DFT results

We ran rev-vdW-DF2 on the reaction Al(acac)(CH3)* → Al(CH3)* + acac* on Ru(0001) (acac: acetylacetonate) (remark: this method puts whole depositions too far uphill) and found that its surface reaction energy ΔE, each adsorbate in its own cell is 0.87 eV. When the reaction BCl3(g) → BCl2* + Cl* (dissociative adsorption) at two neighbouring rebonded atoms at a step's foot (bare Si and bare Si) on stepped Si(001)-(2×1) with rebonded SB steps, H-terminated except at the reaction site (4.73 nm² cell) is calculated with RPBE//r2SCAN+rVV10 (remark: not checked against measurements), the reaction energy ΔE, separated reactants → product is -1.94 eV. When CH3NCH(ads) → CH3N(ads) + CH(ads) on RuAl(100) with Al termination is calculated with RPBE//rev-vdW-DF2 (remark: not checked against measurements), the surface reaction energy ΔE, each adsorbate in its own cell is 0.90 eV. We ran r2SCAN+rVV10//rev-vdW-DF2 on the conversion of adsorbed Ir(CH2CHCH2)3 and adsorbed hydrogen into adsorbed Ir(CH2CHCH2)2 and adsorbed CH3CHCH2 on Ir(211) (remark: this method puts whole depositions too far uphill) and found that its surface reaction energy ΔE, each adsorbate in its own cell is -0.51 eV. When the reaction Si-O + H2S → Si-SH + H-O of one molecule with one Si-O bond in SiO2 (amorphous) (at one 1.62 Å bond picked as typical, with the attacked Si bonded to 4 O, and the leaving O to 2 Si at an angle of 128° to the bond) is calculated with rev-vdW-DF2 on r2SCAN+rVV10 geometries (remark: the same calculation in r2SCAN+rVV10 missed its lab check on reaction energies; a learned potential made the glass), the ΔEr with respect to the isolated gas molecule and the empty glass host (exothermic if < 0) is 1.34 eV. We ran rev-vdW-DF2//r2SCAN+rVV10 on the reaction [C4H12NSi]* + Hf(NMe2)4 → NMe2* + [C4H12NSi]Hf(NMe2)3* (Hf(NMe2)4 = tetrakis(dimethylamido)hafnium) at a full inhibitor layer of bis(dimethylamino)dimethylsilane (bound by SiMe2(NMe2)2 → SiC4H12N* + C2H6N*; 1.1 per nm²) on bare TiN(100) (1.78 nm² cell) (remark: not checked against measurements; other bonds change too) and found that its ΔE, separated reactants → adsorbed products is 1.09 eV. When the reaction CHNH2* → CNH2* + H* on W(110) is calculated with RPBE//rev-vdW-DF2 (remark: not checked against measurements), the surface reaction energy ΔE, each adsorbate in its own cell is -0.60 eV. We ran RPBE//r2SCAN+rVV10 on the reaction Et2S → C2H5S* + C2H5* (Et2S = diethyl sulfide) on clean copper (111) surface (0.88 nm² cell) (remark: not checked against measurements) and found that its adsorbed-product state energy with respect to the isolated reactants (with annealing of the surface) is 0.66 eV. When the reaction Si-H + HF → Si-F + H2 of one molecule with one Si-H bond in hydrogenated amorphous silicon carbonitride (SiCN:H) with 21% H (modelled as Si46N32C26H28) (at one 1.49 Å bond picked as typical, with the attacked Si bonded to H at 1.49, N at 1.87, C at 1.88 and C at 1.98 Å, and the leaving H to 1 Si) is calculated with rev-vdW-DF2 on r2SCAN+rVV10 geometries (remark: the same calculation in r2SCAN+rVV10 missed its lab check on reaction energies; the glass is a bond-switching model; this glass's gap and easiest reactions may be those of defects), the net reaction energy (zero at infinitely separated molecule and glass, byproduct evolved as free gas, exothermic negative) is -1.41 eV. When the surface reaction cyclo[C(CHCH3)CHCHCHCH](ads) → cyclo[C(CHCH3)CCHCHCH](ads) + H(ads) on NiSi(111) with mixed Ni/Si termination is calculated with rev-vdW-DF2 (remark: not checked against measurements), the surface reaction energy ΔE, each adsorbate in its own cell is -0.25 eV. When surface decomposition of HCO* to CO* + H* on the Si termination of CoSi2(111) is calculated with rev-vdW-DF2 (remark: not checked against measurements), the surface reaction energy ΔE, each adsorbate in its own cell is -0.56 eV. When the reaction C6H11O* + H2 → C6H12O + H* at a full inhibitor layer of 3-hexyne (bound by hexyne + H* → C6H11*; 2.8 per nm²) on Cu2O(100) with 5.6 bridging OH per 100 Å² (model for the native oxide on copper) (1.43 nm² cell) is calculated with r2SCAN+rVV10 (remark: this method missed its lab check on layers' densities and losses), the E(separated products) − E(separated reactants) is 0.70 eV. We ran RPBE//rev-vdW-DF2 on the elementary step *SiH2N(C(CH3)(NCH(CH3)2))(CH(CH3)2) → *iPr-amd + *SiH2 on CoSi(100) (Co/Si-terminated) (iPr-amd: N,N'-diisopropylacetamidinate) (remark: not checked against measurements) and found that its surface reaction energy ΔE, each adsorbate in its own cell is -0.51 eV. When CCHCHC_ads → CHCHC_ads + C_ads on TiSi2(131) (C54 structure, Si/Ti termination, a < b < c) is calculated with optB88-vdW//rev-vdW-DF2 (remark: not checked against measurements; the surface itself rearranges), the surface reaction energy ΔE, each adsorbate in its own cell is 0.39 eV. We ran RPBE//rev-vdW-DF2 on the surface reaction RhO(ads) → Rh(ads) + O(ads) on Rh(111) (remark: this method puts whole depositions too far uphill) and found that its surface reaction energy ΔE, each adsorbate in its own cell is -0.28 eV. When conversion of surface-bound cyclo[C(CH2CH2)CHCHCHCH] to cyclo[C(CHCH2)CHCHCHCH] by O adatoms, with OH* as co-product, on Mo(110) is calculated with optB88-vdW//rev-vdW-DF2 (remark: not checked against measurements), the surface reaction energy ΔE, each adsorbate in its own cell is 0.28 eV. When surface decomposition of SiCl2I2* to SiCl2I* + I* on the Si termination of NiSi2(111) is calculated with r2SCAN+rVV10//rev-vdW-DF2 (remark: not checked against measurements), the surface reaction energy ΔE, each adsorbate in its own cell is -1.37 eV. We ran rev-vdW-DF2//r2SCAN+rVV10 on the reaction Ru(tmm)(CO)3 → Ru(tmm)(CO)2* + CO (Ru(tmm)(CO)3 = tricarbonyl(trimethylenemethane)ruthenium) at a full inhibitor layer of acetic acid (bound by AcOH + OH* → C2H3O2* + H2O; 4.1 per nm²) on amorphous MoO3 with 4.1 OH per nm² (a model of molybdenum's native oxide) (1.46 nm² cell) (remark: not checked against measurements; a structure isn't fully relaxed; one patch of a glass that a learned potential made; the reference layer relaxed to a lower form) and found that its ΔE, separated reactants → adsorbed products is 0.61 eV and its E(separated products) − E(separated reactants) is 0.76 eV. We ran ωB97M-V//r2SCAN+rVV10 on the reaction Mo(cht)(CO)3 → Mo(cht)(CO)2* + CO (Mo(cht)(CO)3 = tricarbonyl(cycloheptatriene)molybdenum) on amorphous Al2O3 with 7.2 OH per 100 Å² of surface (1.11 nm² cell) (remark: not checked against measurements; one patch of a glass that a learned potential made; the slab has a lower form) and found that its ΔE, separated reactants → adsorbed products is -0.57 eV, its E(separated products) − E(separated reactants) is -0.29 eV and its desorption energy E_des of the gas-phase product is 0.28 eV. When the reaction Ga (adatom) + In (top layer) → Ga (top layer) + In (adatom) (an adatom's exchange into the top layer) on clean InN(11-20) (1.40 nm² cell) is calculated with HSE06-D3(BJ)//r2SCAN+rVV10 (remark: not checked against measurements; its electronic state is in doubt), the reaction energy ΔE is -1.16 eV and the ΔEr (product at best site found) is -1.31 eV. When the reaction Al(C2H5)2* + IrF6* → Al(C2H5)2F* + IrF5* on Al/Ir-terminated IrAl(110) is calculated with optB88-vdW//rev-vdW-DF2 (remark: this method puts whole depositions too far uphill; the surface itself rearranges), the surface reaction energy ΔE, each adsorbate in its own cell is -3.01 eV. We ran HSE06-D3(BJ)//r2SCAN+rVV10 with a CCSD(T) cluster correction on the reaction SiH2Cl* + H* → SiH2* + HCl(g) (elimination from an adsorbed fragment; the group's Cl leaves with the other site's H) at two bonded surface atoms (Ge-SiH2Cl and Ge-H) on otherwise hydrogen-covered silicon (110) surface (1.25 nm² cell) (remark: not checked against measurements; the path's product lies well above the lowest) and found that its reaction energy to the separated products is 3.08 eV. When the Langmuir–Hinshelwood reaction IrCl3* + SiH3* → IrCl2* + SiH3Cl* on the Si termination of IrSi(011) (axis convention b < a < c) is calculated with r2SCAN+rVV10//rev-vdW-DF2 (remark: this method puts whole depositions too far uphill; a bond is so stretched that an adsorbate may be little more than its pieces), the surface reaction energy ΔE, each adsorbate in its own cell is 0.91 eV. We ran RPBE//rev-vdW-DF2 on surface decomposition of AlCl2* to AlCl* + Cl* on the Al termination of Al3Ti(110) (remark: this method puts whole depositions too far uphill) and found that its surface reaction energy ΔE, each adsorbate in its own cell is 0.27 eV.